* La2PdAuO6 [R-3, no. 148]: SevenNet-l3i5 (machine-learned potential) (remark: without LO-TO splitting) maximum zone-center phonon frequency (no LO-TO splitting) 463 cm⁻¹
* Sc2AuGa3 [P3m1, no. 156]: PET-MAD-S 1.6 (machine-learned potential) G_VRH 51.57 GPa, E_Hill 129.7 GPa, C11 169.6 GPa, C12 90.09 GPa, C13 41.19 GPa, C33 136.1 GPa
* Rb2VBr5 [I4mm, no. 107]: PBEsol+SOC magnetic moment 0.25 Bohr magnetons per atom
* Mn4RhPt [F-43m, no. 216]: r²SCAN (remark: not the ground state) density of states within about 0.2 eV of the Fermi energy 1.062 states/eV per atom, spin polarisation in the vicinity of the Fermi level 38.05 %, maximum atom-resolved spin moment 1.602 μB
* SnMoS4 [Pmma, no. 51], -0.8% biaxial strain in the (010) plane: rev-vdW-DF2 density of states within about 0.4 eV of the Fermi energy 0.338 states/eV per atom, ΔE vs. the undeformed cell 1.284 meV per atom, average in-plane normal stress (+ tensile, − compressive) -1.125 GPa
* WCo2Ni [P4/mmm, no. 123], +2.4% uniaxial strain along [001]: r²SCAN strain averaged over the two transverse directions -0.799 %
* Sc6TeSe [Amm2, no. 38], +2% biaxial strain in the (001) plane: rMS-RPBEl (remark: doubtful: the average over energy may be far from the value at the Fermi level itself, and can even change the other way) density of states within about 0.2 eV of the Fermi energy 1.146 states/eV per atom
* Cs2GaH4F [P4/mmm, no. 123], on the lattice of Cs2AlH4F: GGA-PBEsol median optical excitation energy 7.533 eV
* thiocarbamide [Pmc2_1, no. 26], at 2 GPa: r2SCAN0 computed Eg 5.32 eV
* Cr2Se2ClI [Pmm2, no. 25], +1% biaxial strain in the (001) plane: LDA+U magnetic moment 1.01 Bohr magnetons per atom
* Sc2InS [R-3m, no. 166], +3% uniaxial strain along [1-100], other dimensions held: HSE computed Eg 0.00 eV
* V5Sb4 [I4/m, no. 87]: r²SCAN average volume per atom 18.6 A^3/atom